{"formula": "adsorbate-free Ir(100)", "case": "recoil ejection of Ir from the surface, kick along the outward normal to the Ir atom, which has 8 Ir-Ir bonds to the surface and is outermost, 1.18 nm² cell at 0 K, one trajectory after a recoil of 9.032 eV", "xc": "r²SCAN molecular dynamics", "magnetic moment within the Ir's atomic spheres (at 17.32 fs) [μB]": 0.00, "magnetic moment within the Ir's atomic spheres (at 37.23 fs) [μB]": 1.66, "magnetic moment within the Ir's atomic spheres (at 59.12 fs) [μB]": 1.85, "magnetic moment within the Ir's atomic spheres (at 79.94 fs) [μB]": 2.06, "magnetic moment within the Ir's atomic spheres (at 109.92 fs) [μB]": 2.21, "magnetic moment within the Ir's atomic spheres (at 145.58 fs) [μB]": 2.34}